DFT results

Calculations on the Σ9 (221) twin boundary in B20 CoSi with DFT (PBEsol) (remark: not checked against measurements) yield a grain boundary energy of 1.254 J/m².

With ωB97M-V//ωB97X-D3(BJ), we obtain for the reaction ReO₃(NH₂)(g) + e⁻ → ReO₃⁻(g) + NH₂(g) (remark: not checked against measurements) a thermochemical threshold energy at 0 K of 0.32 eV.